SCAN run on ZrTaTiSi6 (space group P2, No. 3) finished: D(E) averaged from about 0.2 eV below to about 0.2 eV above EF = 0.282 states/eV per atom